Simulation summary

compound	system	method	remark	result
(001)-oriented o-Hf0.5Zr0.5O2 (Pca2_1) between two shorted LaNiO3(001) electrodes terminated by LaO planes	8 cation planes thick, ordered alloy, cubic perovskite LaNiO3 strained to fit the film, abrupt single-domain model, polarization counted from cubic fluorite	PBEsol on r²SCAN+rVV10 geometries	the same calculation in r2SCAN+rVV10 missed its lab check; the electrode is strained by up to 6.2%; an electrode reconstructed; includes any change in the interface's bonding	change in the interfacial barrier EC − EF on ferroelectric switching (P away from minus toward the electrode) 0.35 eV
short-circuited metal-ferroelectric-metal capacitor with (001)-oriented Pca21 Hf0.5Zr0.5O2 and HfN(110) electrodes	cation-ordered monodomain film of 8 cation layers, rocksalt HfN electrodes strained to the film lattice, sharp interfaces, P relative to cubic fluorite	PBEsol with a finer k-mesh on r²SCAN+rVV10 geometries	the same calculation in r2SCAN+rVV10 missed its lab check; the electrode is strained by up to 5.1%; a band edge may be pinned at the Fermi level; electrons in the film probably pin an interface's barrier; includes any change in the interface's bonding	change in the interfacial barrier EC − EF on ferroelectric switching (P away from minus toward the electrode) 0.58 eV
a shorted capacitor of polar (Pca21) Hf0.5Zr0.5O2 (111) between Rh(111) electrodes	6 cation planes thick, ordered alloy, fcc Rh strained to fit the film, abrupt single-domain model, polarization counted from cubic fluorite, with 1/2 F added for each outermost cation at its top interface, at the top electrode	PBEsol on r²SCAN+rVV10 geometries	the same calculation in r2SCAN+rVV10 missed its lab check; rough, as the potential in the film isn't linear; includes any change in the interface's bonding	change in the interfacial barrier EC − EF on ferroelectric switching (P away from minus toward the electrode) -0.35 eV
short-circuited Mo(110)/ZrO2(001)/Mo(110) capacitor with a polar Pca2_1 film	8 cation planes thick, bcc Mo strained to fit the film, abrupt single-domain model, polarization counted from cubic fluorite, with 1/2 O removed and 1/2 N added for each outermost cation at its top interface, at the top electrode	r²SCAN+rVV10	this method missed its lab check; includes any change in the interface's bonding	change in the interfacial barrier EC − EF on ferroelectric switching (P away from minus toward the electrode) 0.68 eV; λ_eff of the electrode/film interface 0.061 Å
a shorted capacitor of polar (Pca21) HfO2 (111) between Ru(0001) electrodes	6 cation planes thick, hcp Ru strained to fit the film, abrupt single-domain model, polarization counted from cubic fluorite, with 1 O added for each outermost cation at its top interface, at the bottom electrode	RPBE on r²SCAN+rVV10 geometries	the same calculation in r2SCAN+rVV10 missed its lab check; includes any change in the interface's bonding	change in the interfacial barrier EC − EF on ferroelectric switching (P away from minus toward the electrode) -0.13 eV
short-circuited W(110)/ZrO2(001)/W(110) capacitor with a polar Pca2_1 film	8 cation planes thick, bcc W strained to fit the film, abrupt single-domain model, polarization counted from cubic fluorite, with 1/2 O removed for each outermost cation at its top interface, at the bottom electrode	RPBE on r²SCAN+rVV10 geometries	the same calculation in r2SCAN+rVV10 missed its lab check; includes any change in the interface's bonding	change in the interfacial barrier EC − EF on ferroelectric switching (P away from minus toward the electrode) -0.35 eV
short-circuited Mo(110)/Hf0.5Zr0.5O2(001)/Mo(110) capacitor with a polar Pca2_1 film	8 cation planes thick, ordered alloy, bcc Mo strained to fit the film, abrupt single-domain model, polarization counted from cubic fluorite, with W in place of the metal of the electrode's first plane at its top interface, at the bottom electrode	r²SCAN+rVV10	this method missed its lab check; includes any change in the interface's bonding	change in the interfacial barrier EC − EF on ferroelectric switching (P away from minus toward the electrode) -0.02 eV; λ_eff of the electrode/film interface -0.001 Å
(001)-oriented polar orthorhombic Hf0.5Zr0.5O2 (space group Pca2_1) between short-circuited titanium-terminated TiN(111) electrodes	8 cation planes thick, ordered alloy, rock-salt TiN strained to fit the film, abrupt single-domain model, polarization counted from cubic fluorite, with Sc in place of all the outermost cations and 1/2 O removed for each outermost cation at its top interface, at the top electrode	TASK on r²SCAN+rVV10 geometries	the same calculation in r2SCAN+rVV10 missed its lab check; electrons in the film probably pin an interface's barrier; includes any change in the interface's bonding	change in the interfacial barrier EC − EF on ferroelectric switching (P away from minus toward the electrode) 1.76 eV
tetragonal P4mm PbZr0.5Ti0.5O3(001) slab between two TiN(001) contacts held at the same potential	17 cation planes thick, ending in PbO, ordered alloy, rock-salt TiN strained to fit the film, abrupt single-domain model	spin-polarized r²SCAN+rVV10 on geometries relaxed without spin	the same calculation in r2SCAN+rVV10 missed its lab check; the electrode is strained by up to 5.5%; sensitive to spin; a band edge is near the Fermi level in r2SCAN+rVV10, so carriers may spill into the film; electrons in the film probably pin an interface's barrier; includes any change in the interface's bonding	change in the interfacial barrier EC − EF on ferroelectric switching (P away from minus toward the electrode) -0.45 eV
short-circuited W(110)/Hf0.5Zr0.5O2(001)/W(110) capacitor with a polar Pca2_1 film	8 cation planes thick, ordered alloy, bcc W strained to fit the film, abrupt single-domain model, polarization counted from cubic fluorite, with 1/2 O removed for each outermost cation at its top interface, at the bottom electrode	r²SCAN+rVV10	this method missed its lab check; includes any change in the interface's bonding	change in the interfacial barrier EC − EF on ferroelectric switching (P away from minus toward the electrode) -0.58 eV; λ_eff of the electrode/film interface -0.046 Å
a shorted capacitor of polar (Pca21) Hf0.5Zr0.5O2 (111) between Ir(111) electrodes	6 cation planes thick, ordered alloy, fcc Ir strained to fit the film, abrupt single-domain model, polarization counted from cubic fluorite, with 1/2 F added for each outermost cation at its top interface, at the bottom electrode	LDA on r²SCAN+rVV10 geometries	the same calculation in r2SCAN+rVV10 missed its lab check; includes any change in the interface's bonding	change in the interfacial barrier EC − EF on ferroelectric switching (P away from minus toward the electrode) -0.11 eV
tetragonal P4mm PbZr0.5Ti0.5O3(001) slab between two TiC(001) contacts held at the same potential	16 cation planes thick, ending in (Zr,Ti)O2 below and PbO above, ordered alloy, rock-salt TiC strained to fit the film, abrupt single-domain model, at the top electrode	r²SCAN+rVV10	this method missed its lab check; the electrode is strained by up to 7.7%; carriers spilled into the film in r2SCAN+rVV10, so barriers and fields reflect a pinned band edge, not the interface; includes any change in the interface's bonding	change in the interfacial barrier EC − EF on ferroelectric switching (P away from minus toward the electrode) 1.71 eV; λ_eff of the electrode/film interface 0.106 Å
short-circuited W(110)/HfO2(001)/W(110) capacitor with a polar Pca2_1 film	8 cation planes thick, bcc W strained to fit the film, abrupt single-domain model, polarization counted from cubic fluorite, with 1 O added for each outermost cation at its top interface, at the top electrode	PBEsol with a finer k-mesh on r²SCAN+rVV10 geometries	the same calculation in r2SCAN+rVV10 missed its lab check; includes any change in the interface's bonding	change in the interfacial barrier EC − EF on ferroelectric switching (P away from minus toward the electrode) 0.27 eV
wurtzite Al0.67Sc0.33N(0001) thin-film capacitor with its top and bottom Mo(110) electrodes shorted together	8 cation planes thick, ordered alloy with zigzag chains of the rarer cation, bcc Mo strained to fit the film, abrupt single-domain model, with Al in place of all the outermost cations at its top interface, at the bottom electrode	RPBE on r²SCAN+rVV10 geometries	the same calculation in r2SCAN+rVV10 missed its lab check; includes any change in the interface's bonding	change in the interfacial barrier EC − EF on ferroelectric switching (P away from minus toward the electrode) -0.50 eV
short-circuited Ru(0001)/ZrO2(111)/Ru(0001) capacitor with a polar Pca2_1 film	6 cation planes thick, hcp Ru strained to fit the film, abrupt single-domain model, polarization counted from cubic fluorite, with 1/2 O removed and 1/2 F added for each outermost cation at its top interface, at the bottom electrode	LDA on r²SCAN+rVV10 geometries	the same calculation in r2SCAN+rVV10 missed its lab check; includes any change in the interface's bonding	change in the interfacial barrier EC − EF on ferroelectric switching (P away from minus toward the electrode) -0.24 eV
a shorted capacitor of tetragonal (P4mm) BaTiO3 (001) between VN(001) electrodes	16 cation planes thick, ending in TiO2 below and BaO above, rock-salt VN strained to fit the film, abrupt single-domain model, at the top electrode	PBEsol on r²SCAN+rVV10 geometries	the same calculation in r2SCAN+rVV10 missed its lab check; carriers spilled into the film in r2SCAN+rVV10, so barriers and fields reflect a pinned band edge, not the interface; includes any change in the interface's bonding	change in the interfacial barrier EC − EF on ferroelectric switching (P away from minus toward the electrode) -0.35 eV